DFT results

crystal, symmetry, system, functional, remark, result
BaNi2GeIn, I4mm, -, PET-OMat-S (machine-learned potential), without LO-TO splitting, top optical phonon 247 cm-1
CsAuSe, Cmcm, +3.6% axial strain along [100] at fixed cross-section, PBE, -, mean electronic relative permittivity 4.193; long-wavelength refractive index (mean over directions) 2.048
3C-SiC, F-43m, -, LDA, doubtful: it includes the strain energy of another functional's geometry, energy relative to the R3m structure 0.34 meV/atom
ordered Mg0.75Zn0.25S, Cmmm, at 6 GPa, PBE, doubtful: it includes the strain energy of another functional's geometry, enthalpy relative to the R-3m structure 2.50 meV/atom